{"formula": "BeTiIrGa", "sg": "F4̄3m, No. 216", "xc": "SCAN", "CBM effective mass [m₀]": 3.25}
{"formula": "InAl₃SbAs₃", "sg": "P3m1, No. 156", "case": "biaxial ε∥ = -1%, (0001) plane", "xc": "DFT (PBEsol)", "CBM effective mass [m₀]": 0.08}
{"formula": "LaYO₂Te", "sg": "I4mm, No. 107", "case": "biaxially strained by -2.4% in the (001) plane, cell otherwise fixed", "xc": "HSE06 hybrid DFT", "CBM effective mass [m₀]": 3.38}
{"formula": "CuFeBr₂I₂", "sg": "P1, No. 1", "case": "biaxial ε∥ = +2%, (010) plane", "xc": "r2SCAN+rVV10", "remark": "doubtful: it relaxed to a cell whose proportions differ from the given one's by over 8%", "CBM effective mass [m₀]": 5.09}
{"formula": "BaVF₆", "sg": "R3̄m, No. 166", "xc": "r2SCAN meta-GGA", "remark": "doubtful", "CBM effective mass [m₀]": 7.73}
{"formula": "CdSr2O3", "sg": "C2/m", "xc": "PBEsol+D3(BJ)", "CBM effective mass [m₀]": 0.28}
{"formula": "MgBi₂O₄", "sg": "C2/m, No. 12", "xc": "DFT (PBEsol)", "CBM effective mass [m₀]": 0.69}
{"formula": "BeAg₂SiTe₃S", "sg": "P1, No. 1", "xc": "PBEsol+D3", "remark": "doubtful", "CBM effective mass [m₀]": 0.30}
{"formula": "indium(II) sulfide", "sg": "Pnnm, No. 58", "xc": "GLLB-SC", "CBM effective mass [m₀]": 0.39, "lab value": "electron mass = 0.4 m_e (orthorhombic)"}
{"formula": "Al₃B₂P₅", "sg": "I4̄m2, No. 119", "xc": "DFT (PBEsol)", "CBM effective mass [m₀]": 0.36}
{"formula": "C₄H₈N₂O₂Se", "sg": "P1̄, No. 2", "case": "pressurized to 3 GPa", "xc": "HISS", "remark": "doubtful", "CBM effective mass [m₀]": 2.48}
{"formula": "K₂CaPbI₆", "sg": "Fm3̄m, No. 225", "xc": "DFT (PBEsol)", "CBM effective mass [m₀]": 0.32}
{"formula": "chalcopyrite ZnGeP2", "sg": "I-42d", "case": "-1.5% biaxial strain in the (110) plane", "xc": "HSE06 hybrid DFT", "CBM effective mass [m₀]": 0.36}
{"formula": "C₅H₆N₂O₅", "sg": "P1̄, No. 2", "xc": "HSE06+D3(BJ)", "CBM effective mass [m₀]": 6.08}
{"formula": "BaSrHfS₄", "sg": "Cmmm, No. 65", "case": "biaxial ε∥ = +1%, (001) plane", "xc": "HSE06 hybrid DFT", "remark": "doubtful", "CBM effective mass [m₀]": 0.27}
{"formula": "CsKAu2Cl8", "sg": "C2", "xc": "DFT (PBEsol)", "remark": "doubtful", "CBM effective mass [m₀]": 6.42}